monoclinic rubidium tin hydride (RbSnH) (space group P2_1/m, no. 11) | r2SCAN+rVV10 | hole density-of-states effective mass 2.3 mₑ | effective density of states for holes at T = 300 K 9e+19 cm⁻³ | ΔE(VB1–VB2) 0.40 eV
monoclinic thallium technetium bromide (TlTcBr6) (space group C2/m, no. 12) | r2SCAN+rVV10 | hole density-of-states effective mass 2.0 mₑ | effective density of states for holes at T = 300 K 7.3e+19 cm⁻³ | E(VB) − E(VB−1) in the spin channel of the valence-band maximum 0.28 eV